Simulation summary

[vdW-DF] Nb3WNi4Si4 [Pm], on the lattice of Nb3WPd4Si4: calculated E_g = 0.00 eV
[r2SCAN+rVV10] PdNiSi4 [R-3m]: DOS within ~0.2 eV of E_F = 0.314 states/eV per atom
[MACE-MPA-0 (machine-learned potential)] In2TeN [Imma]: cell volume per atom = 28.0 Å³/atom
[HSE] Li2TaNbO6 [R3], +1.2% biaxial strain in the (0001) plane: calculated E_g = 4.98 eV